{"compound": "HfCoCu4", "space_group": "F-43m, cubic", "method": "r2SCAN", "remark": "doubtful", "average volume per atom [Å^3/atom]": 13.0}